compound & space group & theory & remark & undoped Seebeck coefficient α at 600 K (scattering rate ∝ DOS) [μV K⁻¹] & undoped Seebeck coefficient α at 900 K (scattering rate ∝ DOS) [μV K⁻¹] \\
\hline
CuInSnS$_4$ & Imma, no. 74 & r2SCAN+SOC & The undoped crystal's own electrons and holes change the coefficient by 10 μV/K or more up to 10¹⁸ per cm³ at 600 K and up to 10¹⁹ at 900 K, and the second set's often at heavier doping and lower temperature too. Those values, of which some even have their sign reversed, hang on the gap, and on giving electrons and holes the same relaxation time. r2SCAN usually makes a gap too narrow. HSE06 gives these bands a gap of 1.32 eV & -544 & -383 \\